Simulation summary

Formula	System	Theory	Remark	Result
amorphous In-Zn-O with In:Zn = 1:3	O atom (neighbours Zn at 1.95 Å (which has 4 O), Zn at 2.07 Å (4 O), Zn at 2.08 Å (4 O), In at 2.11 Å (5 O); 2.44 Å from the defect) at an O vacancy (charge 0; the missing O was bonded to 3 In and 1 Zn; nearest metals In at 2.0 Å, In at 2.0 Å, In at 2.7 Å, Zn at 2.7 Å and Zn at 2.9 Å), 1 eV smearing, energy calibration from the experimental ZnO peak position	LAK with a full core hole on r2SCAN geometries	not checked against measurements; a learned potential made the glass; it may ionize in a larger cell	cross section at the 1st of 2 maxima in the O K-edge NEXAFS spectrum 1.31 Mb; peak absorption cross section at the oxygen K edge (2nd peak out of 2) 0.41 Mb
gaseous Sn(OH)(dmap)	name: (1-dimethylamino-2-propoxo)(hydroxo)tin	ωB97M-V without VV10//ωB97X-D3(BJ)	not checked against measurements	α$_{iso}$ (static, electronic) 17.8 Å3